Computed values

rhombohedral RhZnSr₃O₆ (R3̄c, rhombohedral) by r2SCAN meta-GGA => bulk modulus 118 GPa
rhombohedral Cr₄Se₃S₃ (R3, rhombohedral) by r2SCAN meta-GGA => gap slope with pressure -0.1 meV/GPa, theoretical gap slope with log volume 0.01 eV, theoretical least direct gap slope with log volume 0.01 eV, log moment slope with log volume 0.45, hydrostatic bulk modulus 66.6 GPa
monoclinic GaCu₂Se₃ (Cc, monoclinic) by r2SCAN meta-GGA => nearest neighbours (Cu–Se) 2.37 Å, nearest neighbours (Ga–Se) 2.40 Å
SrPtAuSn2 (P4/nmm) by r2SCAN meta-GGA => mean Bader basin volume (Sr) 19.7 Å³, mean Bader basin volume (Pt) 28.6 Å³, mean Bader basin volume (Au) 26.7 Å³, mean Bader basin volume (Sn) 22.5 Å³
Ag5As (Cmmm) by r2SCAN meta-GGA => elastic constant (C44) 30.1 GPa, elastic constant (C55) 41.2 GPa, elastic constant (C66) 29.0 GPa
Y2ZrO5 (Pnma) by HSE06 hybrid DFT => theoretical band gap 4.7 eV
monoclinic Fe₂BiCeO₆ (Pc, monoclinic) by r2SCAN+U => theoretical band gap 0.7 eV
tetragonal ZnLiRbS₂ (I4̄m2, tetragonal) by r2SCAN meta-GGA => mean Bader basin volume (Rb) 27.1 Å³, mean Bader basin volume (Li) 3.2 Å³, mean Bader basin volume (Zn) 13.7 Å³, mean Bader basin volume (S) 32.0 Å³
tetragonal Ga₁₂PdLa₂ (P4/nbm, tetragonal) by r2SCAN meta-GGA => colour CIELAB (L*) 81, colour CIELAB (a*) 1, colour CIELAB (b*) -2, colour CIELAB (C*) 2
tetragonal Ga₃Pt₄Sr₂As (P4̄m2, tetragonal) by r2SCAN meta-GGA => unscreened plasma energy of free electrons 4.26 eV, least unscreened plasma energy over polarisations 2.29 eV, lowest plasmon 12.38 eV, plasmonic quality −ε1/ε2 at 633 nm 0.70, sunlight absorbed by an opaque piece 36 %, daylight through a 10 nm film 33 %
orthorhombic RuIn₂BiO₈ (Cmmm, orthorhombic) by r2SCAN meta-GGA => elastic constant (C11) 377 GPa, elastic constant (C12) 30.3 GPa, elastic constant (C13) 133 GPa, elastic constant (C22) 282 GPa, elastic constant (C23) 123 GPa, elastic constant (C33) 374 GPa
NiPdNbTe3 (P21/m) by r2SCAN+rVV10 => states at the Fermi level 0.46 per eV per atom
hexagonal Zn₄PtMg (P6/mmm, hexagonal) by r2SCAN meta-GGA => theoretical band gap with spin-orbit coupling 0.00 eV
Y5AlSn2 (I4/mcm) by r2SCAN meta-GGA => formation energy -0.6 eV/atom
monoclinic Pd₂Te₃Se (C2/m, monoclinic) by r2SCAN+rVV10 => interband ε2 (0.5 eV) 27, interband ε2 (0.75 eV) 29, interband ε2 (1 eV) 27, interband ε2 (1.25 eV) 28, interband ε2 (1.5 eV) 28, interband ε2 (2 eV) 24
tetragonal CuPaP₂ (I4/mmm, tetragonal) by r2SCAN meta-GGA => colour CIELAB (L*) 78, colour CIELAB (a*) -1, colour CIELAB (b*) -1, colour CIELAB (C*) 2
Ba2BiSnS5 (Cmc21) by r2SCAN+rVV10 => states at the Fermi level per eV per atom of its element (Ba 5d) 0.055, states at the Fermi level per eV per atom of its element (Bi 6s) 0.002, states at the Fermi level per eV per atom of its element (Bi 6p) 0.56, states at the Fermi level per eV per atom of its element (Sn 5s) 0.15, states at the Fermi level per eV per atom of its element (Sn 5p) 0.074, states at the Fermi level per eV per atom of its element (S 3p) 0.082
tetragonal CsF₂ (I4/mmm, tetragonal) by r2SCAN meta-GGA => electron density of states mass 20 m_e, effective density of conduction states at 300 K 2.2e+21 per cm³, hole mass 17 m_e, hole density of states mass 21 m_e, effective density of valence states at 300 K 2.4e+21 per cm³, distance to the next valence band of its spin 0.00 eV
hexagonal SnRhMn (P6₃/mmc, hexagonal) by r2SCAN meta-GGA => field gradient Vzz (Sn) 14.9 ×10²¹ V/m², field gradient's asymmetry (Sn) 0.00
monoclinic NiSbBO₅ (C2/c, monoclinic) by r2SCAN+U shifted to the HSE06 gap => onset of direct absorption at 1 per μm 4.72 eV, theoretical onset above band gap 0.08 eV, onset of direct absorption at 10 per μm 4.93 eV, direct absorption at 589 nm 0.00 per μm, efficiency of an ideal solar cell 0.5 μm thick by direct absorption 0.0 %
monoclinic Sc₂OCl₃ (C2/m, monoclinic) by r2SCAN + spin-orbit coupling => valence spin splitting 0.00 meV, valence spin splitting coefficient α 0.00 eV Å, conduction spin splitting 0.00 meV, conduction spin splitting coefficient α 0.00 eV Å
triclinic ThCaLi₂Cl₈ (P1̄, triclinic) by r2SCAN+rVV10 => mean Bader basin volume (Li) 3.6 Å³, mean Bader basin volume (Ca) 13.3 Å³, mean Bader basin volume (Th) 20.2 Å³, mean Bader basin volume (Cl) 35.1 Å³
LaAu4Ge2 (P42/mnm) by r2SCAN meta-GGA => permittivity at 633 nm (ε1) -3.0, permittivity at 633 nm (ε2) 25
1T-VSeS (P3m1, trigonal) by r2SCAN+rVV10 => colour CIELAB (L*) 73, colour CIELAB (a*) -1, colour CIELAB (b*) 14, colour CIELAB (C*) 14
HfNi2Pd (P4/mmm) by r2SCAN meta-GGA => volume 14 Å³/atom
PtAg4 (R-3m) by r2SCAN meta-GGA => plasma frequency 7.51 eV, rms Fermi velocity 10.8 ×10⁵ m/s, resistivity times mean free path 9.62 ×10⁻¹⁶ Ω m², lowest plasma frequency 6.16 eV, highest plasma frequency 8.10 eV, resistivity times mean free path along best axis 8.15 ×10⁻¹⁶ Ω m²
Na5CoO2Te (P4/mmm) by r2SCAN shifted to the HSE06 gap => refractive index at long wavelengths 1.90, electronic permittivity 3.63, refractive index at 589 nm 2.02, birefringence at long wavelengths 0.065, birefringence at 589 nm 0.137, onset of direct absorption at 1 per μm 2.59 eV
tetragonal InZrHf₂C (P4/mmm, tetragonal) by r2SCAN meta-GGA => states at Fermi level with spin-orbit coupling 0.48 per eV per atom
NiPdPt (Cmcm) by r2SCAN + spin-orbit coupling => orbital moments (spins along c, Ni) 0.025 μB, orbital moments (spins along c, Pd) 0.015 μB, orbital moments (spins along c, Pt) 0.097 μB, orbital moments (spins along b, Ni) 0.008 μB, orbital moments (spins along b, Pd) 0.012 μB, orbital moments (spins along b, Pt) 0.097 μB
tetragonal AgPd₄Ni (P4/mmm, tetragonal) by r2SCAN meta-GGA => volume 15 Å³/atom
cubic HfPdBa₂O₆ (Fm3̄m, cubic) by r2SCAN meta-GGA => bulk over shear modulus 1.62, longitudinal sound speed 6.19 km/s, transverse sound speed 3.60 km/s, mean sound speed 4.00 km/s, Debye temperature 498 K, minimum lattice thermal conductivity 1.3 W/(m K)
tetragonal SnAu₂Pd₅ (I4/mmm, tetragonal) by r2SCAN meta-GGA => nearest neighbours (Pd–Pd) 2.77 Å, nearest neighbours (Pd–Sn) 2.77 Å, nearest neighbours (Pd–Au) 2.81 Å